Computed values

Crystal; Space group; System; Theory; Remark; Result
rhombohedral RbIF6; R-3; -; SevenNet-0 (machine-learned potential); -; lowest zone-center optical phonon frequency (negative if imaginary) -170.2 cm^-1
cubic TiCo2Sn; Fm-3m; using the HfCo2Sn cell parameters; MACE-MPA-0 (machine-learned potential); -; lowest zone-center optical phonon frequency (negative if imaginary) 136.4 cm^-1
rhombohedral La2IrTe; R-3m; -; BEEF-vdW; -; lowest zone-center optical phonon frequency (negative if imaginary) 73.70 cm^-1
monoclinic Cs2MoO2S2; C2/c; -1.2% (001) biaxial strain; PBEsol; -; "lowest zone-center optical phonon frequency (negative if imaginary) 26.27 cm^-1; mean electronic dielectric constant ε∞ 3.510; mean long-wavelength refractive index 1.874"
Mg2CdSc6In3; C2/m; -1.2% biaxial strain in the (100) plane; PET-MAD-S 1.6 (machine-learned potential); -; lowest zone-center optical phonon frequency (negative if imaginary) 55.18 cm^-1
4H(a)-TaSe2; -; -1% (0001) biaxial strain; rVV10; -; lowest zone-center optical phonon frequency (negative if imaginary) 14.05 cm^-1
cubic CdAuSn; F-43m; using the AgAuSn cell parameters; r2SCAN; -; "lowest zone-center optical phonon frequency (negative if imaginary) 122.0 cm^-1; electron-phonon mass enhancement parameter λ 0.358; 300 K electron mean free path 16.90 nm"
rhombohedral K2InBiI6; R-3; -; r2SCAN; -; "lowest zone-center optical phonon frequency (negative if imaginary) 30.48 cm^-1; mean electronic dielectric constant ε∞ 5.298; mean long-wavelength refractive index 2.302"
hexagonal TaRhRu; P6_3/mmc; -; PBEsol; -; lowest zone-center optical phonon frequency (negative if imaginary) 71.46 cm^-1
alpha-Pt2Si; -; -; AM05; -; lowest zone-center optical phonon frequency (negative if imaginary) 139.9 cm^-1
orthorhombic ordered Mg0.25Hg0.75Te; Amm2; using the CdHg3Te4 cell parameters; PBEsol; -; lowest zone-center optical phonon frequency (negative if imaginary) 17.63 cm^-1
Pt2Mo-type VNi2; Immm; -1.6% biaxial strain in the (010) plane; MEAM (force field); doubtful: it relaxed to a cell whose proportions differ from the given one's by over 8%; lowest zone-center optical phonon frequency (negative if imaginary) 255.3 cm^-1
C54 TiSi2; Fddd; +1.2% uniaxial strain along [100]; HSEsol; -; lowest zone-center optical phonon frequency (negative if imaginary) 191.4 cm^-1
rhombohedral Pt3Cu2; R-3m; at 8 GPa; PET-OMat-S (machine-learned potential); -; lowest zone-center optical phonon frequency (negative if imaginary) 45.74 cm^-1
monoclinic Hg2As3Br; C2/c; -; r2SCAN; -; "lowest zone-center optical phonon frequency (negative if imaginary) 29.17 cm^-1; mean phonon thermal conductivity κph at a temperature of 300 K 1.031 W/(m·K); orientation-averaged phonon thermal conductivity at room temperature for isotopically pure material 1.033 W/(m·K)"
Ga2Al3P2Bi3; R3m; -; PBEsol; -; "lowest zone-center optical phonon frequency (negative if imaginary) 24.31 cm^-1; mean phonon thermal conductivity κph at a temperature of 300 K 8.320 W/(m·K); κph(300 K) perpendicular to the c axis 10.20 W/(m·K); orientation-averaged phonon thermal conductivity at room temperature for isotopically pure material 8.344 W/(m·K)"
HfAlC2; P4/mmm; -; PBEsol; -; "lowest zone-center optical phonon frequency (negative if imaginary) 153.3 cm^-1; phonon resistivity ρph perpendicular to c at room temperature 29.02 μΩ-cm; phonon-induced electrical resistivity in the c direction at room temperature 14.13 μΩ-cm; electron-phonon mass enhancement parameter λ 0.723; 300 K electron mean free path 4.609 nm"
monoclinic Al2TeS4; C2/m; -; HSE06+D3; -; lowest zone-center optical phonon frequency (negative if imaginary) -33.94 cm^-1
hexagonal AgTaCu2; P-6m2; -; PBEsol; -; "lowest zone-center optical phonon frequency (negative if imaginary) 56.69 cm^-1; phonon resistivity ρph perpendicular to c at room temperature 21.34 μΩ-cm; phonon-induced electrical resistivity in the c direction at room temperature 36.31 μΩ-cm; electron-phonon mass enhancement parameter λ 0.823; 300 K electron mean free path 4.607 nm"
tetragonal Y2CoZnC; P4/mmm; -; PBEsol; -; "lowest zone-center optical phonon frequency (negative if imaginary) 58.90 cm^-1; phonon resistivity ρph perpendicular to c at room temperature 45.79 μΩ-cm; phonon-induced electrical resistivity in the c direction at room temperature 16.95 μΩ-cm; electron-phonon mass enhancement parameter λ 0.443; 300 K electron mean free path 4.541 nm"
monoclinic ScInAu2O6; P2/m; -; PBEsol; -; lowest zone-center optical phonon frequency (negative if imaginary) 71.27 cm^-1
white tin (Sn); -; +1.5% strain applied along the [100] axis; optB88-vdW; -; lowest zone-center optical phonon frequency (negative if imaginary) 40.19 cm^-1
tetragonal TiSe2; P4_2/mnm; -; CHGNet 0.3.0 (machine-learned potential); -; lowest zone-center optical phonon frequency (negative if imaginary) -78.04 cm^-1
LiZrRhSn; F-43m; -; LDA; -; lowest zone-center optical phonon frequency (negative if imaginary) 174.7 cm^-1